DFT results

ZnHgS2 [P-4m2] was studied in Stillinger-Weber (force field), where its volume equals 22.3 Å³/atom.
A (110)-oriented surface of Li-Au-Ga compound Li2AuGa [F-43m, #216] (8.7 Å thick film) was studied in r²SCAN, where its mean distance to the nearest neighbour equals 2.596 Å, its distance between the film's outermost nuclei equals 6.830 Å and its shortest distance between two atoms equals 2.535 Å.
A (11-20)-oriented surface of zirconium molybdenum nitride ZrMoN2 [P-6m2, #187] (4.4 Å thick film) was studied in PET-MAD-S 1.6 (machine-learned potential), where its surface energy equals 2.34 J/m2.
Within PBEsol+D3, a two-dimensional crystal of o-silicon phosphide (1 ML) is found to have an ionization energy of 5.78 eV.
Hg substituting for Ga (site 1 of 2) in In3Ga2AlN6 [Cm] (1 in 6) was studied in r²SCAN, where its substitution energy equals 4.65 eV.
A Sn substitutional on Ga in indium gallium antimonide In2GaSb3 [Cm, #8] (1 in every 5 substituted) was studied in r²SCAN, where its lattice constant a equals 7.899 Å, its lattice constant b equals 13.70 Å, its lattice constant c equals 4.582 Å, its mean distance from the doped site to its 4 nearest neighbours equals 2.863 Å and its change in volume per atom equals 2.631 %.
A two-dimensional crystal of ordered InSe0.75S0.25 was studied in GGA-PBE, where its formation energy equals -0.52 eV/atom.
Within GGA-PBE, a neutral H vacancy in goethite (HFeO2) [Pnma] (32-atom cell) is found to have a net spin moment of the cell of 1.001 μB and a largest spin moment on one atom of 3.644 μB.
A two-dimensional crystal of ordered W0.5Mo0.5SeTe was studied in revPBE (remark: doubtful), where its electron affinity equals 4.03 eV.
Within optB88-vdW, a neutral Sn antisite on the S site (site 3 of 4) in tin molybdenum sulfide SnMo3S8 [P-6m2, #187] (36-atom host supercell) is found to have a density of states within about 0.4 eV of the Fermi level of 0.264 states/eV per atom.
A (001)-oriented surface of Ti-Mo compound TiMo2 [Fmmm, #69] (19.7 Å thick film) was studied in PET-OMat-S (machine-learned potential), where its surface energy equals 2.69 J/m2.
The (11-20) surface of TaWN2 [P3m1] (9.1 Å film) was studied in GGA-PBEsol, where its mean distance to the nearest neighbour equals 1.999 Å, its distance between the film's outermost nuclei equals 8.046 Å and its shortest distance between two atoms equals 1.901 Å.
A (100)-oriented surface of ordered In0.8Al0.2P0.4As0.6 [I-4m2, #119] (6.3 Å thick film) was studied in r2SCAN+D3(BJ) (remark: doubtful: it includes the strain energy of another functional's geometry), where its surface energy equals 0.85 J/m2.
Within LDA, a (100)-oriented surface of stishovite (silicon dioxide) (10.5 Å thick film) is found to have an electron affinity of 4.37 eV. In the lab, SiO2 (amorphous) shows an electron affinity of 0.9 eV (298 K).
The (11-20) surface of CdHgZnS3 [P3m1] (4.1 Å film) was studied in GGA-PBE, where its electron affinity equals 4.01 eV.
Within GGA-PBEsol, a neutral Y vacancy in Li-Y-Cu compound LiYCu4 [F-43m, #216] (24-atom host supercell) is found to have a mean outward shift of the defect site's first shell of neighbours of -0.088 Å and a largest shift of a host atom of 0.390 Å.
ordered Sr0.75Ca0.25Mg2 [P3m1, #156] was studied in PET-MAD-S 1.6 (machine-learned potential), where its transverse speed of sound in a polycrystal equals 2.766 km/s and its elastic Debye temperature equals 289.4 K.
The (0001) surface of Au3Mg2 [P-3m1] (5.6 Å film) was studied in LDA (VWN) (remark: doubtful), where its density of states within about 0.2 eV of the Fermi level equals 0.343 states/eV per atom.
ordered W0.75Mo0.25Si2 [Cmmm, #65] was studied in r²SCAN, where its density of states within about 0.4 eV of the Fermi level equals 0.100 states/eV per atom.
CaF2-type nickel disilicide was studied in AM05, where its density of states within about 0.4 eV of the Fermi level equals 0.285 states/eV per atom.
A (010)-oriented surface of niobium molybdenum arsenide NbMoAs2 [P21/m, #11] (6.9 Å thick film) was studied in LDA, where its work function equals 4.60 eV.
A (001)-oriented surface of Ruddlesden-Popper barium orthoplumbate (13.4 Å thick film) was studied in GGA-PBE, where its mean distance to the nearest neighbour equals 2.339 Å, its distance between the film's outermost nuclei equals 11.04 Å and its shortest distance between two atoms equals 2.153 Å.
ordered K0.5Rb0.5SrCl3 [Cmmm, #65] was studied in PBE+D3(BJ)+SOC (remark: doubtful), where its hole mass (harmonic mean over directions) equals 1.706 m_e.
the Ti-Nb-Ta-Al compound TiNb2TaAl8 [Cm, #8] was studied in PET-OMAD-S (machine-learned potential), where its formation energy equals -0.35 eV/atom.
The (001) surface of Pt [Fm-3m] (9.9 Å film) was studied in GGA-PBE, where its surface energy equals 1.86 J/m2. Experiment gives Pt (Fm-3m) a mean surface energy of 2.28 J/m² (at the melting point).
A (11-20)-oriented surface of CNNb2 [P3m1, #156] (9.8 Å thick film) was studied in r²SCAN, where its work function equals 3.77 eV.
Within r²SCAN, ordered PbS0.5Te0.5 [R-3m, #166] is found to have a computed band gap of 0.75 eV.
Within GGA-PBEsol, the (100) surface of SnPtTe4 [C2/m] (5.5 Å film) is found to have a mean distance to the nearest neighbour of 2.750 Å, a distance between the film's outermost nuclei of 3.171 Å and a shortest distance between two atoms of 2.704 Å.
A W substitutional on Ta (next to 6 C) in CMoNTa [P3m1, #156] (1 in every 8 substituted) was studied in GGA-PBE, where its lattice constant a equals 2.939 Å, its lattice constant c equals 11.48 Å, its mean distance from the doped site to its 6 nearest neighbours equals 2.241 Å and its change in volume per atom equals -0.607 %.
The (111) surface of Rb2OsBr6 [Fm-3m] (11.9 Å film) was studied in WC, where its density of states within about 0.2 eV of the Fermi level equals 0.587 states/eV per atom, its spin polarisation near the Fermi level equals -98.98 % and its largest spin moment on one atom equals 1.301 μB.
the Fe-Co-Ni compound Fe8CoNi7 [P2/m, #10] was studied in MACE-MPA-0 (machine-learned potential), where its bulk modulus equals 172 GPa.
The (100) surface of ThCr2Si2-type BaPd2As2 [I4/mmm] (6.7 Å film) was studied in GGA-PBE, where its work function equals 3.37 eV.